intermetallic CoAg2Cu (P2/m, #10), biaxially strained by +1.6% in the (010) plane, cell otherwise fixed
functional: PBEsol
remark: doubtful
average in-plane stress (tensile positive): 4.766 GPa

PtSn4-type Sn4Ir, (001)-plane biaxial strain: -0.75%
functional: PBEsol
average in-plane stress (tensile positive): -1.233 GPa

Ba2SrCaTi4O12 (I4/mmm), +2% biaxial strain in the (110) plane
functional: LDA
average in-plane stress (tensile positive): 6.913 GPa

ScInN2 (R-3m), +2.4% biaxial strain in the (0001) plane, other dimensions held
functional: PBEsol
average in-plane stress (tensile positive): 10.68 GPa

ordered CdS0.75Te0.25 (Amm2, #38), biaxially strained by +3% in the (010) plane, cell otherwise fixed
functional: PBE
average in-plane stress (tensile positive): 2.817 GPa

BaCaTi2O6 (I-42m), +3.6% biaxial strain in the (100) plane
functional: PBEsol
average in-plane stress (tensile positive): 11.63 GPa

ordered Zr0.25Ti0.75O2 (C222, #21), biaxially strained by +2.4% in the (010) plane, cell otherwise fixed
functional: PBE
average in-plane stress (tensile positive): 9.387 GPa

bismuth ruthenium iron oxide Bi2RuFeO6 (R3, #146), (0001)-plane biaxial strain: +3%
functional: PBE
remark: doubtful
average in-plane stress (tensile positive): 6.336 GPa

tantalum chromium aluminum carbide Ta5Cr3Al2C6 (P3m1, #156), (0001)-plane biaxial strain: +1.5%
functional: PBE
average in-plane stress (tensile positive): 5.575 GPa

CdSiSeTe2 (R3m, #160), biaxially strained by -3.6% in the (0001) plane, cell otherwise fixed
functional: rVV10
average in-plane stress (tensile positive): -4.396 GPa

zinc(II) selenide, (001)-plane biaxial strain: -1%
functional: PBE
remark: doubtful
average in-plane stress (tensile positive): -0.740 GPa

orthorhombic zinc germanium nitride (Pna21, #33), (001)-plane biaxial strain: -3%
functional: PBEsol
remark: doubtful
average in-plane stress (tensile positive): -13.15 GPa

tungsten chromium oxide WCrO6 (P4/mmm, #123), (001)-plane biaxial strain: -2%
functional: r2SCAN
average in-plane stress (tensile positive): -13.94 GPa

ordered Hf0.5Ti0.5O2 (C2, #5), biaxially strained by +2% in the (001) plane, cell otherwise fixed
functional: PBEsol
average in-plane stress (tensile positive): 6.734 GPa

intermetallic Co2PtPd (P4mm, #99), biaxially strained by -3.6% in the (110) plane, cell otherwise fixed
functional: SevenNet-l3i5 (machine-learned potential)
average in-plane stress (tensile positive): -16.32 GPa

ordered Mo0.5W0.5O3 (P4mm, #99), (110)-plane biaxial strain: -1.2%
functional: WC
average in-plane stress (tensile positive): -5.695 GPa